Simulation summary

Q: What does DFT-HSE06 give for YScO₃(001) (Pnma) (slab thickness = 5.4 Å)?
A: The electron affinity is 2.0 eV.

Q: What does DFT-r2SCAN give for La₄N₂O₃(010) (C2/m) (slab thickness = 5.5 Å)?
A: The electron affinity is 1.7 eV.

Task: estimate the r2SCAN+D3(BJ) result for a nanosheet of WSTe (Pmma) (1 ML).
Answer: electron affinity 3.8 eV

Q: What does BLYP give for ZrHgS₂(11-20) (R-3m) (slab thickness = 5.4 Å)?
A: The electron affinity is 4.0 eV.

Q: What does rMS-RPBEl give for a nanosheet of Ge₂O₃?
A: The electron affinity is 1.9 eV.

Task: estimate the optB86b-vdW result for a sheet of Na2PtI6 (R-3) (1 layer).
Answer: electron affinity 5.0 eV

Q: What does PBEsol+D3(BJ) give for La₂OSe₂(110) (Cmc2₁) (slab thickness = 12.0 Å)?
A: The electron affinity is 3.3 eV.

Q: What does DFT-HSE06 give for the (010) surface of SnPtS2Te2 (Imm2) (7.8 Å film)?
A: The electron affinity is 4.9 eV.

Task: estimate the HISS+SOC result for the (001) surface of CdHfF6 (Fm-3m) (12.6 Å film).
Answer: electron affinity 3.5 eV

Q: What does DFT-HSE06 give for La₂OS₂(010) (Cmc2₁) (slab thickness = 7.6 Å)?
A: The electron affinity is 2.3 eV.

Q: What does PBEsol+D3 give for a (001) slab of LiCaAs (approximately 8 Å thick, with Cd on the outermost Ca sites)?
A: The electron affinity is 3.1 eV.

Task: estimate the WC result for the (010) surface of Al2O3 (P21/c) (6.0 Å film).
Answer: electron affinity 3.8 eV
Experimentally, Al2O3 (phase not stated) has an electron affinity of 1.92 eV.

Task: estimate the DFT-HSE06 result for AgZnPS₄(100) (I-4) (slab thickness = 14.2 Å).
Answer: electron affinity 3.2 eV

Q: What does DFT (LDA) give for orthorhombic MgSnN₂(100) (slab thickness = 11.8 Å)?
A: The electron affinity is 4.4 eV.

Q: What does DFT-HSE06 give for UCu₂P₂(11-20) (P-3m1) (slab thickness = 7.7 Å) (remark: doubtful)?
A: The electron affinity is 3.6 eV.

Q: What does DFT-PBEsol give for Cd₅S₂Se₂Te(010) (Cm) (slab thickness = 8.6 Å)?
A: The electron affinity is 4.2 eV.

Task: estimate the DFT-r2SCAN result for the (001) surface of TiO2 (Pnma) (13.6 Å film).
Answer: electron affinity 3.9 eV
In experiments on TiO2 (phase not stated), the electron affinity is 4.2 eV (approximate, solar cell photoanode).

Q: What does DFT-HSE06 give for the (100) surface of Cd2OSe (Cmc21) (9.3 Å film)?
A: The electron affinity is 4.5 eV.

Task: estimate the WC result for ZnGePAs(010) (Cc) (slab thickness = 11.8 Å).
Answer: electron affinity 4.5 eV

Q: What does DFT (LDA) give for Cs₂AgNbS₄(010) (Fddd) (slab thickness = 14.1 Å)?
A: The electron affinity is 2.9 eV.

Q: What does HSE12 give for a neutral missing O atom (site 2 of 3) in a sheet of CuGeO₃ (supercell size: 30 atoms) (remark: not the ground state; doubtful)?
A: The electron affinity is 4.9 eV.

Task: estimate the DFT (LDA) result for Pb₂SnSSe₂(100) (Imm2) (slab thickness = 8.5 Å).
Answer: electron affinity 3.9 eV

Q: What does DFT-r2SCAN give for the (110) surface of CdPo (F-43m) (14.2 Å film)?
A: The electron affinity is 4.3 eV.

Q: What does SCAN+rVV10 give for K₂NaI₃(100) (Immm) (slab thickness = 4.8 Å)?
A: The electron affinity is 1.6 eV.

Task: estimate the DFT-r2SCAN result for a (010) film of Ca2MnO4 (about 14 Å thick (on the ordered crystal's own axes), with Mg for the outermost Ca).
Answer: electron affinity 4.8 eV

Q: What does DFT-HSE06 give for SrInP(100) (P4/nmm) (slab thickness = 4.3 Å)?
A: The electron affinity is 3.2 eV.

Task: estimate the vdW-DF-cx result for NiGeO₃(0001) (R-3) (slab thickness = 13.6 Å).
Answer: electron affinity 4.5 eV

Q: What does rMS-RPBEl give for Ta substituting for Sn in a sheet of SnTeS4 (1 in 12)?
A: The electron affinity is 5.1 eV.

Q: What does r2SCAN+D3(BJ) give for a nanosheet of RhSeI (P2₁/m) (1 ML)?
A: The electron affinity is 4.2 eV.

Task: estimate the DFT (LDA) result for InGa₂AlO₆(001) (C2/c) (slab thickness = 5.2 Å).
Answer: electron affinity 5.6 eV

Task: estimate the AM05 result for substitutional Te on the S site (next to 2 Sn and 1 Ti) in a sheet of TiSn₃S₂Se₆ (dopant: Te, 25%) (remark: doubtful).
Answer: electron affinity 5.7 eV

Q: What does HSE06+D3 give for a nanosheet of 12H-CdI₂ (P-3m1) (2-layer slab)?
A: The electron affinity is 3.6 eV.